Simulation summary

With PBEsol on HSE06 geometries, we obtain for an aluminum dopant on a gallium site adjacent to a cadmium dopant on a gallium site in GaN (charge 0, spin 1/2, about Cs symmetry, nucleus: Ga with 4 N at 1.94 to 1.95 Å, 3.52 Å from the atom with the most spin) (remark: the isotropic part lacks core polarization) a ⁶⁹Ga isotropic hyperfine coupling of -14.2 MHz and a b(⁶⁹Ga) (axial hf term, A∥ = a + 2b) of 0.56 MHz.